Simulation summary

- Rh(111) slab with a NH3 adsorbate layer, 1.01 nm² cell: rev-vdW-DF2 (remark: at best metastable in rev-vdW-DF2) integral adsorption energy per adsorbate at 7.9 nm⁻² (negative if bound) -0.53 eV
- adlayer of chd on Ru(10-15), 1.35 nm² cell, chd: 1,3-cyclohexadiene: RPBE//rev-vdW-DF2 (remark: not checked against measurements; a forced packing, past saturation) integral adsorption energy per adsorbate at 3.7 nm⁻² (negative if bound) 0.10 eV